BeZnI3Br (space group P1) | r²SCAN+D3(BJ) | volume per atom: 35.0 Å³ per atom